Crystal, Space group, System, Method, Result
trigonal Th2Pb2C, P-3m1, -, r2SCAN, crystallographic density D_x 11.22 g/cm^3; atomization energy per atom 5.31 eV per atom; density of states at the Fermi energy 0.769 per eV per atom
Hg2Zr3Te8, R-3m, -, r²SCAN+rVV10, formation enthalpy -0.68 eV per atom
Cu3RhCl6, R3, interstitial H, "r²SCAN, against HSE06's band edges", donor ionisation energy (E_C − E_D) 1.04 eV; acceptor charge transition level referenced to the VBM 2.02 eV; ionisation energy of the defect's deepest level with respect to the closer band edge 1.04 eV
monoclinic Ba2Pt2SiP, P21, -, r2SCAN, crystallographic density D_x 8.30 g/cm^3; energy relative to competing phases -5 meV/atom; atomization energy per atom 5.08 eV per atom; density of states at the Fermi energy 0.29 per eV per atom
"Rh on Rh(100), at 620 K and 0.1 ML/s", -, -, PBE, adatom diffusion barrier on a flat terrace 0.912 eV; step-down diffusion barrier 1.21 eV
BaPaO3, Pm-3m, -, r2SCAN, bulk modulus B 125 GPa
orthorhombic CaThSi3, Cmcm, -, r²SCAN+rVV10, formation enthalpy -0.61 eV per atom
CsAs4O6I, P6/mmm, -, DD-RSH-CAM with spin-orbit coupling, theoretical band gap 4.38 eV